Calculated properties

Crystal & Case & Method & Remark & log10(s_r) at 300 °C, with s_r the reactive sticking coefficient without blocking by the layer \\
\hline
HCHO* → HCO* + H* on Ir(111) at an hfac precoverage of 1.9 nm⁻² & 1.61 nm² cell, hfac: hexafluoroacetylacetonate & harmonic transition-state theory on rev-vdW-DF2 & this method missed its lab check on clean surfaces' barriers; any barrier to entering the layer is left out; the saddle is mainly another motion than the bond's breaking & 0.0 \\
CH₃OH* → CH₃O* + H* on Ru(0001) precovered with 2.9 PF₃/nm² & slab area 1.02 × 10⁻¹⁴ cm² per cell & harmonic transition-state theory on RPBE//rev-vdW-DF2 & any barrier to entering the layer is left out & -9.5 \\
fragmentation of surface-bound Mo(CH₂CHCHCH₂)₃ into surface-bound Mo(CH₂CHCHCH₂)₂ and CH₂CHCHCH₂ on the (110) face of molybdenum initially covered by 1.7 CH₂CHCHCH₂/nm² & slab area 1.75 × 10⁻¹⁴ cm² per cell & harmonic transition-state theory on rev-vdW-DF2 & this method missed its lab check on clean surfaces' barriers; the barrier may be far too high, as the path may not begin at the reactant's lowest pose; a lower path, on which other bonds change too, may exist; any barrier to entering the layer is left out; only an estimate, as no saddle converged; may be too fast, as any rise to the separated fragments isn't counted & 0.0 \\